Within LDA, CdCl2-type NiCl₂ (at 4.5 GPa) is found to have a softest optical mode frequency at q = 0 (negative if unstable) of 200.1 cm-1. Within GFN1-xTB (tight binding), In₅BN₆ in P31m, trigonal is found to have a V/N of 15.0 A^3/atom. Within B3LYP, TiBaO₃ in Pm3̄m, cubic (on the lattice of SrTiO3) is found to have a computed energy gap of 3.58 eV. Experimentally, unstrained TiBaO3 (Pm-3m) has a band gap of 3.41 eV (thermal gap from high-temperature equilibrium conductivity (above 600 C), conductivity minimum vs PO2). Within PBEsol, t-VLaO₄ (+2% biaxial strain in the (100) plane) (remark: doubtful) is found to have a direction-averaged hole mass m_h (harmonic mean) of 1.460 m_e. ordered MgS₀.₅Se₀.₅ in Cm, monoclinic was studied in PET-OMAD-S (machine-learned potential), where its V/N equals 24.3 A^3/atom. Within PBE, TiSiO4 in F-43m (on the lattice of HfSiO4) is found to have a nearest-neighbor distance averaged over all atoms of 1.733 Å and a ⟨d_NN⟩ (Ti site, 4-fold coordination) of 1.889 Å. Within PET-MAD-S 1.6 (machine-learned potential), Ru₂B₃ in P6₃/mmc, hexagonal (+1% biaxial strain in the (0001) plane, other dimensions held) (remark: without LO-TO splitting) is found to have a highest Γ-point phonon frequency of 712 cm-1. InGa₂P₃ in P3m1, trigonal was studied in HSE06@PBE, where its computed lowest direct band-gap energy E_dir equals 1.820 eV. AlGaInP₃ in P3m1, trigonal was studied in PBEsol, where its effective mass of electrons equals 0.12 m_e. Within PBE, inverse Heusler Mn2NiSi in F-43m (remark: not the ground state) is found to have a computed energy gap of 0.00 eV. Within PBE, ordered Ga₂.₅Al₀.₅N₂P in P3m1, trigonal (-4.5% biaxial strain in the (0001) plane) is found to have an ε_⊥ (normal to the (0001) plane) of 2.585 %. Within PET-OMat-S (machine-learned potential), Sn₃As₄ in P4̄3m, cubic is found to have a V/N of 29.1 A^3/atom. GaMo₆P in Pm3̄, cubic was studied in PBE, where its V/N equals 14.8 A^3/atom. GeSiCSn in R3m, rhombohedral (+2.4% biaxial strain in the (10-10) plane) was studied in PBE, where its D(E) averaged from about 0.2 eV below to about 0.2 eV above E_F equals 0.265 states/eV per atom, its strain energy E_s equals 10.58 meV atom⁻¹ and its average in-plane normal stress (+ tensile, − compressive) equals 3.527 GPa. Within AM05, SiC in P63/mmc is found to have a formation energy of 0.41 eV per atom. Measurements on SiC (phase not stated) find a formation enthalpy of -15 kcal/mol (298 K). WAsO₄ in I4₁/a, tetragonal was studied in PBEsol, where its lattice constant a equals 5.030 Å, its c lattice constant equals 10.54 Å, its ρ equals 8.041 g/cm3 and its nearest-neighbor distance averaged over all atoms equals 1.926 Å.